First-principles data

r²SCAN molecular dynamics predicts that the recoil ejection of F from the surface of rearranged form of amorphous InGaZnO4 with OH, then modified (added HF: 0.9 per nm²) (kick along the outward normal to the F atom, which has 1 F-Ga bond to the surface and lies 0.22 Å below the highest atom, 1.16 nm² cell at 0 K) (remark: not checked against measurements; the fragment may still share charge with the slab where its flight was stopped; a learned potential made the glass) has an outward E_kin of F after escape (estimate for 5.699 eV recoil) of 0.00 eV. r²SCAN molecular dynamics gives the recoil ejection of F from the surface of aminated monoclinic HfO2(001), with 3.8 bridging NH2 and 3.8 bridging OH per nm², then modified (added HF: 0.9 per nm²) (kick along the outward normal to the F atom, which has 2 F-Hf bonds to the surface and lies 1.60 Å below the highest atom, 1.06 nm² cell at 0 K) (remark: not checked against measurements) an outward E_kin of F after escape (estimate for 10.74 eV recoil) of 1.11 eV.